Simulation summary

Q: What does rev-vdW-DF2 give for the band of the antisymmetric Si-O stretch of O bonded to two Si (one mode per cell) at the reacting site before the step O-SiMe3* + Sn(NMe2)4 → O-Sn(NMe2)3* + SiMe3(NMe2) (earlier: SiMe3(NMe2) binds at O-H and loses NMe2 as HNMe2) on α-cristobalite SiO2(101) with 4.9 single silanols per nm² (1.6 nm² cell)?
A: The mean length of the stretching bonds is 1.640 Å.